Computed values

Task: estimate the r2SCAN result for Au3 Cs1 (space group I4_122, No. 98).
Answer: energy above competing phases 126 meV/atom and states at Fermi level 0.22 per eV per atom

Task: estimate the r2SCAN result for Al7 Au8 In1 Na2 (space group P1, No. 1).
Answer: energy above competing phases 92 meV/atom, cohesive energy 3.54 eV/atom and states at Fermi level 0.22 per eV per atom

Task: estimate the r²SCAN+rVV10 result for La1 Na1 Se4 Sn1 (space group Ama2, No. 40).
Answer: energy above competing phases 27 meV/atom

Q: What does r²SCAN+rVV10 give for Cs1 F3 Ge1 (space group R3m, No. 160)?
A: The energy above competing phases is 103 meV/atom.

Task: estimate the r²SCAN+rVV10 result for Be1 N2 Th1 (space group Cmc2_1, No. 36).
Answer: energy above competing phases 72 meV/atom

Task: estimate the r2SCAN result for NiHfS2 (space group P3m1).
Answer: energy above competing phases 37 meV/atom

Task: estimate the r²SCAN+rVV10 result for Cs1 P1 S2 Se2 Sr1 (space group Pnma, No. 62).
Answer: energy above competing phases -1 meV/atom

Q: What does r²SCAN+rVV10 give for RbNa2Bi (space group Pmmn)?
A: The energy above competing phases is 15 meV/atom.

Q: What does r2SCAN give for Cs2 I3 Tl1 (space group P-3m1, No. 164)?
A: The energy above competing phases is 13 meV/atom.

Task: estimate the r2SCAN result for H8 Mg3 Os1 (space group C2, No. 5).
Answer: energy above competing phases 50 meV/atom

Q: What does r²SCAN+rVV10 give for Mg1 Se4 Si1 Tl2 (space group Cm, No. 8)?
A: The energy above competing phases is 28 meV/atom.

Task: estimate the r2SCAN result for C2 Ca1 N2 S2 (space group Pm, No. 6).
Answer: energy above competing phases 224 meV/atom